DFT results

Crystal	Case	Theory	Remark	Solute segregation energy, referenced to a substitutional site in bulk Si (negative values favour segregation) [eV]
Au substituting for Si at the Σ19 (331)[1-10] symmetric tilt grain boundary in diamond-cubic Si	substituting for Si 2.2 Å from the boundary plane, charge 0, one solute atom per 0.97 nm²	r²SCAN	not checked against measurements	-0.44